Simulation summary

formula & symmetry & theory & correction by the RPA to the formation energy [eV per atom] \\
\hline
RuMg$_{2}$H$_{6}$ & Fm$\bar{3}$m & derived from r²SCAN and from the RPA on formation and cohesion (on PBE's orbitals) & 0.07 \\
NiSrH$_{3}$ & Pm$\bar{3}$m & derived from r²SCAN and from the RPA on formation and cohesion (on PBE's orbitals) & 0.09 \\
Zr$_{2}$NH & P3m1 & derived from r²SCAN and from the RPA on formation and cohesion (on PBE's orbitals) & 0.08 \\
CsCl-type IrSc & - & derived from r²SCAN and from the RPA on formation and cohesion (on PBE's orbitals) & 0.05 \\